Crystal & Symmetry & Case & Method & Remark & Result \\
\hline
BiSr$_{3}$O & Pm$\bar{3}$m & - & LDA & - & volume 25.7 Å³/atom \\
rock-salt HfC & Fm-3m & - & r²SCAN & - & volume 12.5 Å³/atom \\
MoV$_{2}$HfO$_{6}$ & R3 & - & r²SCAN & doubtful: the gap is so narrow that the bands may be inverted & m$_{e}$* 4.70 m₀ \\
In$_{3}$HfY$_{2}$ & P4/mmm & - & r²SCAN & - & room-temperature resistivity 31.9 μΩ-cm \\
VSe$_{2}$ & R3m & at 3 GPa & PBEsol+SOC & - & D(E) averaged from about 0.2 eV below to about 0.2 eV above E$_{F}$ 0.551 states/eV per atom; max. atomic spin moment m$_{s}$ 0.738 μ_B; largest absolute orbital contribution to an atom's magnetic moment 0.003 μ_B \\
AlInTaHf & P4mm & - & WC+SOC & doubtful & average Fermi velocity 3.969 10⁵ m/s \\
HgMgGe$_{2}$As$_{4}$ & I$\bar{4}$ & -1.2% uniaxial strain along [001] & PBEsol & - & energy relative to the unstrained structure 0.456 meV per atom; uniaxial stress σ (positive in tension) -0.483 GPa \\
Ca3ZnO & Pm-3m & - & r²SCAN & - & volume 22.2 Å³/atom \\